With r²SCAN, we obtain for the (100) facet of Li₂EuSiSe₄ (I4̄2m, No. 121) a surface formation energy of 0.40 J/m^2.